formula & case & theory & remark & Ga 2p3/2 core-level binding energy (CLBE, from the surface's pre-adsorption vacuum level, aligned to one measured peak) [eV] \\
\hline
pristine GaN(10-10) & surface Ga atom (bonded to 3 N, and to Cl of the adsorbate; 0.1 Å below the adsorbate-free surface's top heavy atom; one of 2 alike) beside the adsorbed product of the step MoO2Cl2 → MoO2Cl* + Cl*, adsorbate coverage of 1.01 per nm² & r²SCAN ΔSCF on r²SCAN+rVV10 geometries & its lab check passed, but had no case like this; its calibration, in a metal, may not carry over; the product may have lower forms & 1121.85 \\
amorphous InGaZnO4 with 6.9 OH per nm² & surface Ga atom (bonded to 4 O, and to Cl of the adsorbate; 1.0 Å below the adsorbate-free surface's top heavy atom) beside the adsorbed product of the step O-H* + HfCl4 → O-HfCl3* + HCl, coverage 0.86 per nm² & PBEsol ΔSCF on r²SCAN+rVV10 geometries & its lab check passed, but had no case like this; one small patch, and a learned potential made the glass; the surface is metastable, as it has a lower form; its calibration, in a metal, may not carry over; the product may have lower forms & 1122.32 \\
clean (010) surface of β-Ga$_2$O$_3$ & surface Ga atom (bonded to 5 O; 1.7 Å below the adsorbate-free surface's top heavy atom) beside the adsorbed product of the step HfCl4 → HfCl3* + Cl*, adsorbate coverage of 0.73 per nm² & r²SCAN ΔSCF on r²SCAN+rVV10 geometries & its lab check passed, but had no case like this; the surface is metastable, as it has a lower form; its calibration, in a metal, may not carry over; the product may have lower forms & 1123.91 \\
pristine GaAs(110) & surface Ga atom (bonded to 2 As, and to 2 O of the adsorbate; 0.6 Å below the adsorbate-free surface's top heavy atom) beside reacted O3 (split into O2 (on As and Ga) and O (on Ga)), adsorbate coverage of 0.74 per nm² & HSE06 ΔSCF on r²SCAN+rVV10 geometries & its lab check passed, but had no case like this; its calibration, in a metal, may not carry over; other products may be lower & 1122.43 \\
hydroxylated α-Al2O3(0001), with 15.3 bridging OH per nm² & Ga atom (bonded to C, and to O of the surface) of intact adsorbed GaMe, coverage 0.73 per nm² & HSE06 ΔSCF on r²SCAN+rVV10 geometries & its lab check passed, but had no case like this; its calibration, in a metal, may not carry over & 1121.59 \\
SiO$_2$(101) (α-cristobalite, single SiOH: 4.9 nm⁻²) & Ga atom (in C2H6GaO; bonded to O and C, and to 2 O of the surface) of the adsorbed product of the step O-GaEt2* + H2O → O-GaEt(OH)* + C2H6 (earlier: GaEt3 binds at O-H and loses Et as C2H6), adsorbate coverage of 0.61 per nm² & HSE06 ΔSCF on r²SCAN+rVV10 geometries & its lab check passed, but had no case like this; its calibration, in a metal, may not carry over; the product may have lower forms & 1123.59 \\